Calculated properties

We ran LDA+U on BaSrNiF6 (P3m1, No. 156) (remark: doubtful: the cell and its end members may not have kept one structure) and found that its energy of mixing from Ba2NiF6 and Sr2NiF6 in the P-3m1 structure is 14.53 meV/atom.